DFT results

* bare Cu(111) slab, MoCl5 adsorbed on a full inhibitor layer of 3-hexyne (bound by hexyne → C6H9* + ½ H2; 2.7 per nm²), less one molecule per cell,, A = 1.48 nm², P = 10 Pa: transition-state theory on rev-vdW-DF2//r2SCAN+rVV10 (remark: not checked against measurements; the inhibitors move aside, over an unknown barrier; with estimated vibrations) log10 θ<sub>mol</sub>,eq (fractional, non-reactive) at 400 °C 0.0
* Σ51 (551)[1-10] symmetric tilt grain boundary in diamond-cubic Si: DFT (PBEsol) (remark: not checked against measurements) work of separation into two free surfaces 2.76 J m-2